First-principles data

Compound	Symmetry	Method	Remark	net magnetization [μB per atom]
O₂SSc₂	P6₃/mmc, no. 194	r²SCAN+rVV10	-	0.0
Si₃Y₄	I-43d, no. 220	DFT-r2SCAN	-	0.0
As₂Se₃	R-3m, no. 166	vdW-DF-cx	-	0.0
AlCdCuTe₃	Cm, no. 8	DFT-r2SCAN	-	0.0
O3-NaScO2	R-3m	r²SCAN+rVV10	-	0.0
Ca3(AsO4)2	R-3m	r²SCAN+rVV10	-	0.0
Ag₃AlF₆	C2/m, no. 12	r²SCAN+rVV10	-	0.0
As₂CaCo₂	I4/mmm, no. 139	DFT-r2SCAN	-	0.3
Co₃Ga₂V₃	R3m, no. 160	DFT-r2SCAN	-	0.0
Ag₂BeGeS₄	I-4, no. 82	DFT-r2SCAN	-	0.0
CsBaI3	Pnma	DFT-r2SCAN	-	0.0
BiMoO4	Pna21	DFT-r2SCAN	the magnetic order is undecided	0.2
Sb4Te3	R-3m	r²SCAN+rVV10	-	0.0
ordered Mg₀.₈Hg₀.₂S	R3m, no. 160	DFT-r2SCAN	-	0.0
ordered In₀.₅Al₀.₅O	R-3m, no. 166	r²SCAN+rVV10	-	0.0
AgAlCd₂Se₄	I-42m, no. 121	DFT-r2SCAN	-	0.0